DFT results

Crystal & Case & Functional & Remark & Adsorption energy before reaction (negative if bound) [eV] \\
\hline
a-SiO2 with 4.1 OH/nm² & etch step (*O)3SiF + HF(g) → (*O)2SiF2 + *OH (HF breaking the Si-O back bond), initial bond lengths at one Si site: Si–F 1.58 Å, Si–O 1.60, 1.61, 1.63 Å, cell area 1.45 nm² & HSE06-D3(BJ)//r2SCAN+rVV10 & not checked against measurements; one patch of a glass that a learned potential made; one site of one small amorphous model; the reference surface relaxed to a lower form; the surface is metastable, as it has a lower form & -0.53 \\